Formula, Symmetry, System, Theory, Remark, Result
the transition state of the gas-phase reaction Si(OCH3)3(CH2CH2CH3) + cyclo[NHSiH2NHSiH2] → Si(OCH3)2(CH2CH2CH3)(NHSiH2NHSiH2OCH3), -, "singlet path, step 1 of 2; second reactant: a molecular model of a silazane ring of two Si; surface modeled: silicon nitride", ωB97X-D3(BJ), -, magnitude of the imaginary vibrational frequency 108 cm⁻¹; Σq_Hirshfeld (atoms of reactant 1) 0.07 e
amorphous In-Ga-Zn oxide (In:Ga:Zn = 2:1:3), -, "O atom (neighbours Zn at 1.83 Å (which has 4 O), Zn at 1.87 Å (4 O), In at 2.08 Å (5 O)), defect-free, quenched sample 7", LAK ΔSCF on r²SCAN geometries, not checked against measurements; a learned potential made the glass, "O 1s chemical shift in binding energy, referenced to the average of all O sites in the defect-free film -0.65 eV"
baddeleyite-type hafnium dioxide, -, "pair made of a Nb atom occupying a Hf lattice site and an O vacancy, charge +2, spin 1/2, on the O site with 3 Hf at a mean 2.08 Å, about C1 symmetry, nucleus: Nb with 6 O at 1.92 to 2.24 Å, part of the defect and with the most spin", DD-PBE0 on HSE06 geometries, "transition-metal guests' couplings missed their lab check; much of the isotropic part may be the PAW potential's error; the PAW potential put a test molecule's isotropic part far off; the orbital term is left out, and may be large", isotropic part of the ⁹³Nb hyperfine tensor 153 MHz
amorphous In-Ga-Zn-O (In:Ga:Zn = 1:4:1), -, "O atom (bonded to 3 Ga; 2.73 Å from the defect) at interstitial H (charge -1; as a hydroxyl; nearest metals Ga at 2.4 Å, In at 2.7 Å, Ga at 3.0 Å, Ga at 3.3 Å and Ga at 3.4 Å)", r2SCAN meta-GGA, "not checked against measurements; a learned potential made the glass; metals trap two of the electrons, and in HSE06 such forms are almost never as stable as charge +1; includes a lasting rearrangement of the glass; without the cell's charged background, about 0.2 eV higher per unit of positive charge; with the core hole its sign may differ", initial-state O 1s core-level binding energy shift relative to the O average in the defect-free film -0.14 eV; initial-state O 1s core-level binding energy shift relative to the same atom in the defect-free structure 0.17 eV
interstitial O near the interface of amorphous HfO2 on amorphous InGa3Zn2O8, -, "0.0 Å into the amorphous HfO2 from interface 2, bonded to 2 O at charge +2, bonded to 2 Hf + 1 In + 1 Zn at charge -2", TASK, one site in one model; shallow levels aren't counted; includes a wider rearrangement of the stack; the defect moves or rebonds away from this site, stable charge state at the VBM of amorphous InGa3Zn2O8 0.00 e; stable charge q with the Fermi energy at the amorphous InGa3Zn2O8 conduction-band edge -2 e
magnesia, -, "pair made of a Li atom occupying a Mg lattice site and a N atom occupying an O lattice site, charge +3, spin 1/2, about Cs symmetry, nucleus: Mg with 5 O at 1.95 to 2.14 Å and 1 N at 2.34 Å, 2.34 Å from the atom with the most spin, mean of 2 alike", HSE06 hybrid DFT, the isotropic part lacks core polarization, isotropic HFCC of magnesium-25 1.70 MHz; anisotropic ²⁵Mg hyperfine coupling constant b (A∥ = a + 2b) 0.17 MHz
gas-phase oxidative addition Ru(cymene) + PH3 → RuH(cymene)(PH2), -, cymene: p-cymene, ωB97X-D3(BJ), -, "product P-H distance for the bond that was broken 2.35 Å; MBO of the broken P–H bond in the product 0.12; Ru-P distance in the product (new bond) 2.14 Å; Ru-P Mayer BO (bond formed, product) 1.46; Ru-H distance in the product (new bond) 1.61 Å; Ru-H Mayer BO (bond formed, product) 0.82"
HfSiO4, I41/amd, "interstitial K, in the lowest form on its migration path", HSE06 hybrid DFT, not checked against measurements, "lowest principal value of the elastic dipole tensor for q = +1, E_F = E_VBM (positive = expansive) 8.3 eV; intermediate principal component of the defect elastic dipole in charge state +1, Fermi energy at the valence-band maximum, positive for a defect that expands the host 25.6 eV; largest principal value of the elastic dipole tensor in charge state +1 with the Fermi level at the VBM (positive for lattice expansion) 27.3 eV"
monoclinic zirconium oxide, P21/c, "Pd atom occupying a Zr lattice site, M_tot = 2 μ_B at q = +2, M_tot = 1 μ_B at q = +1, metastable state at q = +2", HSE06 hybrid DFT, the same atoms are lower as another defect; the host itself traps this carrier about as well, (2+/+) level relative to the valence band maximum 0.26 eV; (2+/+) level's depth below the conduction band minimum 5.03 eV
the reaction TiCl3* → TiCl2* + Cl* on Si/Ti-terminated Ti5Si3(0001), -, -, optB88-vdW//rev-vdW-DF2, this method puts whole depositions too far uphill; the program warned about an electronic state, energy of reaction with all species adsorbed separately -0.53 eV
OH-terminated anatase TiO2(001) (4.7 terminal OH nm⁻²), -, "S atom (bonded to H and C, and to Ti of the surface) of intact adsorbed MeSH, adsorbed at a surface density of 0.78 × 10¹⁴ per cm²", PBEsol ΔSCF on r²SCAN+rVV10 geometries, not checked against measurements; the real surface's full reconstruction is left out, core-level S 2p3/2 binding-energy shift (relative to S bonded to H and C in gaseous MeSH) -0.31 eV
single F atom on freestanding 1L h-BN with one V_N defect, -, "relaxed defect not equivalent on both faces, the upper face chosen by convention", transition-state theory on r²SCAN+rVV10, "not checked against measurements; only between two bound sites, not for getting free; leaving the opening costs more; rough, by a factor of ten or more; no tunnelling", "log10 of the penetration rate constant in s⁻¹ from the landing site when arriving from above, 25 °C -44.6; log10 of the prefactor for crossing the barrier through the sheet in s⁻¹ (from where it lands from above, 25 °C) 12.7; log10 of the penetration rate constant in s⁻¹ from the landing site when arriving from above, 400 °C -12.7; log10 of the prefactor for crossing the barrier through the sheet in s⁻¹ (from where it lands from above, 400 °C) 12.7"
glassy La2O3, -, "reaction La-O + CH3OH → La-OCH3 + H-O of one molecule with one La-O bond, at one 2.37 Å bond picked for a low transition state, with the attacked La bonded to 5 O, and the leaving O to 4 La at angles of 103°, 112° and 139° to the bond, before the molecule comes", r²SCAN+rVV10, a learned potential made the glass, Bader atomic charge Q of the attacked lanthanum centre 2.06 e; Bader charge on the leaving O atom -1.40 e
InAs, F-43m, "under a constant hydrostatic pressure of 8 GPa, in tension along [111], other stresses relaxed, stress and strain counted from the hydrostatic state", r2SCAN meta-GGA, -, transverse strain perpendicular to the loading direction and to [1-10] at 15% tensile strain -3.8 %; transverse strain perpendicular to the loading direction and to [1-10] at 17.5% tensile strain -4.2 %; transverse strain perpendicular to the loading direction and to [1-10] at 20% tensile strain -4.6 %; transverse strain perpendicular to the loading direction and to [1-10] at 22.5% tensile strain -5.2 %; transverse strain perpendicular to the loading direction and to [1-10] at 25% tensile strain -6.2 %; transverse strain perpendicular to the loading direction and to [1-10] at 27.5% tensile strain -6.9 %
"germanium (100)-(2×1) surface passivated with one OH and one H per dimer, OH groups in a line on one side of the dimer row", -, "reaction O-H* + Ti(NMe2)4 → O-Ti(NMe2)3* + HNMe2 (first ligand exchange), surface cell area 1.28 nm²", ωB97M-V//r²SCAN+rVV10, r2SCAN+rVV10 missed its lab check on barriers; a lower path may exist, "energy barrier measured from the adsorbed state 0.19 eV; E_TS relative to separated reactants -0.74 eV; reverse activation barrier measured from the adsorbed final state 0.79 eV; energetic span of the reaction path, desorption included (largest rise from any state to a later one) 0.19 eV"
bare Al(111), -, "ordered monolayer of the phosphonic acid C11H23O3P (R-PO(OH)2 → RPO3H* + ½ H2, R = undec-10-enyl), 4.84 molecules per nm², 1 per cell", optB88-vdW on rev-vdW-DF2 geometries, not checked against measurements; noisy by about 0.05 eV, bare-substrate work function 4.26 eV